Computed values

With B3LYP-D4/C-PCM, we obtain for the transition state in the aqueous cleavage of the Si-H bond of Si(OSiH3)2(SiH3)-H (a cluster model of silicon's native oxide) by acid hydrolysis with H3O⁺ (3 further explicit waters, etchant at 1 mol/L, direct path with no adduct; at this point: Si-O forms, Si-H breaks and 3 H transfers) a Si-H bond distance (bond to the leaving group) of 1.708 Å, a modulus of the imaginary frequency ωi of 815 cm⁻¹, a bond-forming Si–O distance of 1.912 Å and an entering group–reaction centre–leaving group angle of 173 degrees.
Calculations on the etch step (*O)2Si(OH)2 + H2O(g) + H2O(g) → (*O)Si(OH)3 + *OH + H2O(g) (H2O breaking the Si-O back bond, with a second H2O as the proton's relay; once the site has reacted with 1 H2O) on α-cristobalite SiO2(101) surface with 4.9 NH2 groups per nm² (1.63 nm² cell) with r²SCAN+rVV10 (remark: the surface is metastable, as it has a lower form) yield an E_HOMO − E_vac of the slab before reaction of -6.30 eV, a lowest unoccupied orbital energy of the initial slab on the absolute vacuum scale of -0.76 eV and a transition-state shift in the cell's outward dipole moment, referenced to the surface before the step of 0.26 e Å.
Calculations on Au on Hf's site in HfZrO4 (Pc) (polar orthorhombic phase, Hf and Zr in alternate (001) planes, charge -2, spin 1/2, about C1 symmetry, nucleus: O with 1 Hf at 2.14 Å, 2 Zr at 2.15 to 2.23 Å and 1 Au at 2.24 Å, 2.24 Å from the atom with the most spin) with HSE06 yield a p-projected spin magnetization within the atom's PAW sphere of 0.074 electrons.
With r²SCAN+rVV10, we obtain for monolayer Si2SSe in the SnS structure, Si and S on top, Si and Se at the bottom (in a form with the polar displacement turned along the zigzag axis, on the polar form's lattice) (remark: not checked against measurements; the gap closes away from the polar form, so it's sensitive to the k-mesh; the gap closes, so it's sensitive to the k-mesh) a ΔE vs. the polar structure of 1115.93 meV per 4-atom cell.
With a mean-field microkinetic model on optB88-vdW//rev-vdW-DF2 (worse than guessing on published processes), we obtain for thermal atomic layer deposition of Mo on the (110) face of molybdenum from bis(η6-ethylbenzene)molybdenum(0) and then H2O (doses: 10 Pa for 2 s then 100 Pa for 10 s, with 5 s purges, PhEt: ethylbenzene) (remark: this model missed its lab check; the model has no sink for the precursor's carbon, so any that stays limits growth; saturation is unsure, as dense layers rebuild the surface; no growth of Mo, with solid C favoured; that may be false, as this functional puts deposition too far uphill) a net Mo growth per cycle at 300 °C of 0.024 atoms/nm².
With DD-r²SCAN, we obtain for the F–Cl complex (F_O–Cl_O) in alpha-aluminum oxide (in its lowest form at each charge) (remark: its two charges lie on unlike sites or axes; not checked against measurements) a transition level (0/-2) above Ev of 8.95 eV, a pressure coefficient of the energy separation from the VBM up to the (0/-2) level of 29 meV/GPa and a pressure coefficient of EC − ε(0/-2) of 22 meV/GPa.
With r2SCAN, we obtain for Al on C's site next to Al on C's site in C (Fd-3m) (in its lowest form at each charge) a P_min (q = 0), lowest principal value of the elastic dipole tensor Pij (P > 0 for expansion) of 19.3 eV, a middle principal value of the elastic dipole tensor Pij at q = 0 (positive = expands the crystal) of 60.4 eV and a maximum eigenvalue of the elastic dipole tensor Pij for q = 0 (positive = expansive) of 60.4 eV.
Calculations on the N–N complex (N_O–N_O) in cubic yttria (charge +2, spin 1, about C2 symmetry, nucleus: O with 4 Y at 2.17 to 2.36 Å, 4.66 Å from the atom with the most spin, mean of 2 alike) with PBEsol on HSE06 geometries yield a ¹⁷O Fermi contact term of -1.25 MHz, a ¹⁷O dipolar hyperfine coupling T (A∥ = a_iso + 2T) of -0.52 MHz, a ¹⁷O nuclear quadrupole coupling e²Qq/h of -0.76 MHz and a net spin within the atom's Voronoi cell of 0.007 electrons.
With PBEsol on r²SCAN geometries, we obtain for substitutional Os in niobium (Nb) (Im-3m) (remark: not checked against measurements) a solution energy of Os relative to bulk Os of -1.10 eV.
Calculations on Cr at the Σ5 (210)[001] symmetric tilt grain boundary in fcc Rh (substituting on the most compressed Rh site, one solute atom per 0.81 nm²) with r2SCAN (remark: this method missed its lab check) yield a ΔE_seg (bulk Rh substitutional reference, negative = exothermic segregation) of -0.02 eV.
With LAK on r²SCAN geometries, we obtain for an O atom (of a hydroxyl; neighbours Ga at 1.86 Å (which has 5 O), Ga at 1.93 Å (5 O); H at 0.994 Å; 0.99 Å from the defect) at interstitial H (charge -1; as a hydroxyl; nearest metals Ga at 2.4 Å, Ga at 2.4 Å, Ga at 2.7 Å, Zn at 2.8 Å and Ga at 3.1 Å) in gallium zinc oxide (amorphous, 2 Ga per 1 Zn) (remark: such values missed their lab check; a learned potential made the glass; metals trap two of the electrons; includes a lasting rearrangement of the glass) an oxygen-17 quadrupolar coupling C_Q of 5.88 MHz and a ηQ of 0.83.
Calculations on the reaction Ir(CH2CHCHCH2)(Cp)* → Ir(CH2CHCHCH2)* + (Cp)* on Ir(111) precovered with 5.6 NH per nm² (1.61 nm² cell) with harmonic transition-state theory on rev-vdW-DF2 (remark: this method missed its lab check on clean surfaces' barriers; the layer rearranges into a lower form than its reference; the layer has a lower arrangement that the search missed; counts from the reactant's rearranged layer; the top may be too high, as its layer is in a higher form than the reactant's; the search may have missed a lower arrangement of the layer; DFT didn't follow the whole path; may be too fast, as any rise to the separated fragments isn't counted) yield a log10(k1/s⁻¹), forward step, T = 200 °C of -12.2, a log10(k1/s⁻¹), forward step, T = 300 °C of -8.0 and a log10(k1/s⁻¹), forward step, T = 400 °C of -5.0.
Calculations on substitutional Ag on the Bi site in rhombohedral bismuth telluride with r²SCAN+rVV10 yield a minimum Ag–Te interatomic distance in charge state -1 of 2.89 Å, an Ag off-site displacement, q = -1 of 0.16 Å, a minimum Ag–Te interatomic distance in charge state -2 of 2.75 Å and an Ag off-site displacement, q = -2 of 0.83 Å.
With rev-vdW-DF2 with HSE06 band edges, we obtain for Hf on Dy's site in Dy2O3 (Ia-3) (on the 8a site with 6 O neighbours at a mean 2.28 Å, with the pure elements as reservoirs) (remark: a lower state may be missing; the guest's 4f shell is frozen; not checked against measurements) a formation energy with the Fermi level at midgap of -0.70 eV.
Calculations on Zr hopping between interstitial positions in alpha-quartz germania (path: the lowest for long-range travel along one line, charge +4) with PBEsol (remark: not checked against measurements) yield a migration barrier of 0.92 eV.
Calculations on an isolated Ir adatom on monolayer WS2 under 3% biaxial tensile strain with rev-vdW-DF2 (remark: the same calculation in r2SCAN+rVV10 missed its lab check on metal adatoms) yield an adsorption energy referenced to the isolated gas-phase atom (negative if bound) of -3.258 eV.
Calculations on an N atom (bonded to 4 Ga at 1.91 to 1.97 Å; 2.4 Å from the defect's centre; 0.9 Å into the Al0.25Ga0.75N from the interface at the Ga face (0001) of GaN) at interstitial H (charge -1; 2.3 Å into the Al0.25Ga0.75N from the interface at the Ga face (0001) of GaN) in a stack of pseudomorphic Al0.25Ga0.75N layer on a GaN(0001) substrate with PBEsol ΔSCF on HSE06 geometries (remark: atoms' shifts narrowly missed their lab check; one small model of the interface; the alloy is an ordered stand-in) yield a ΔBE (N 1s, same atom, with defect minus without) of -0.69 eV, a N 1s core-level shift in the initial-state approximation, with respect to the same atom in the absence of the defect of -0.67 eV and a final-state (screening) contribution to the N 1s binding energy shift relative to the same atom in the defect-free structure of -0.02 eV.
Calculations on the aqueous cleavage of the Si-O bond of Si(OH)3-OB(OH)3⁻ (a cluster model of borosilicate glass) by F⁻ with NH4⁺ (3 further explicit waters, etchant at 1 mol/L, its parts already together, associative path) with ωB97M-V/C-PCM//B3LYP-D4 (remark: this method missed its lab check; the change with temperature is unreliable) yield a log10 of the per-bond transition state theory rate in s⁻¹ at 80 °C with 1 M preformed etchant complex of 5.3.
Calculations on HCN adspecies on the Al termination of NiAl(100) with detailed balance with unit sticking on r²SCAN+rVV10//rev-vdW-DF2 (remark: the same calculation in rev-vdW-DF2 missed its lab check on binding energies) yield a log10 of the desorption rate constant in s⁻¹ at 200 °C of -9.7, a log10 of the desorption rate constant in s⁻¹ at 300 °C of -5.0 and a log10 of the desorption rate constant in s⁻¹ at 400 °C of -1.7.
With HSE06 on r²SCAN geometries, we obtain for a Ga atom (bonded to 4 O; 3.06 Å from the defect) at an O vacancy (charge +2; the missing O was bonded to 1 In, 1 Ga and 1 Zn; nearest metals Zn at 2.4 Å, Ga at 2.8 Å, In at 2.9 Å, Ga at 3.1 Å and Ga at 3.2 Å) in amorphous In-Ga-Zn oxide (In:Ga:Zn = 1:2:1) (remark: such values missed their lab check; a learned potential made the glass; the sign means little, as η is near 1) a nuclear quadrupole coupling constant C_Q of ⁷¹Ga of -16.7 MHz.
Calculations on a Zn atom (bonded to 4 O at 1.91 to 2.40 Å) in gallium zinc oxide (amorphous, 1 Ga per 5 Zn) (defect-free, quenched sample 5) with r²SCAN with semicore states (remark: such values missed their lab check; a learned potential made the glass) yield a ⁶⁷Zn quadrupolar coupling constant C_Q of 44.7 MHz.
With ωB97X-D3(BJ), we obtain for the gas-phase reaction Hf(CH3O)(MeCp)2(CH3) + SiH3OSiOSiH3 → Hf(Si(CH3)(OSiH3)2)(CH3O)(MeCp)2 (second reactant: a molecular model of a twofold Si, which is a silylene; surface modeled: silica) a distance between the Hf and C atoms of the reacting bond in the first reactant of 2.27 Å, a Mayer bond order of the reacting Hf-C bond in the first reactant of 1.07 and a Hirshfeld partial charge on the Hf atom of the first reactant of 0.56 e.
Calculations on an O atom (bonded to 1 In and 2 Ga; 3.11 Å from the defect) at an O vacancy (charge +2; the missing O was bonded to 3 In and 1 Zn; nearest metals Zn at 2.0 Å, In at 2.2 Å, In at 2.6 Å, Zn at 2.8 Å and In at 3.2 Å) in a-InGaZnO (In:Ga:Zn = 2:1:2) with r2SCAN (remark: such values missed their lab check; a learned potential made the glass) yield an oxygen-17 quadrupolar coupling C_Q of 4.69 MHz and a ηQ of 0.59.
Calculations on the H–As complex (H_i–As_Te) in cadmium telluride (CdTe) (in its lowest form at each charge) with HSE06 (remark: not checked against measurements) yield a relaxation volume of the defect with charge 0 of 2.0 Å^3, a slope of the defect formation energy versus biaxial strain in the (001) plane (tensile positive) for charge state 0 of -4 meV/%, a lowest slope of formation energy vs. tensile strain among defect orientations, uniaxial stress along [110], charge 0 of -5 meV/% and a maximum ∂E_form/∂ε over orientations, uniaxial tension along [110] with lateral relaxation, charge state 0 of 2 meV/%.